We ran HSE06 on ZnMo2O6 (P1) and found that its calculated minimum direct energy gap is 2.23 eV. When BaFeN2 (Cmce) is calculated with HSE06, the calculated minimum direct energy gap is 1.75 eV. When Mg2Zn2SiN4 (Pbca) is calculated with r²SCAN, the calculated minimum direct energy gap is 1.55 eV. We ran PBE0 on LaZrF7 (P21) and found that its calculated minimum direct energy gap is 9.41 eV, its crystal density is 3.80 g/cm³ and its energy above the convex hull of competing phases is 0 meV per atom.